Simulation summary

Compound  Symmetry  Method  Energy of formation [eV per atom]
Hf4N4At3Br  Fmm2  r2SCAN+D3(BJ)  -1.75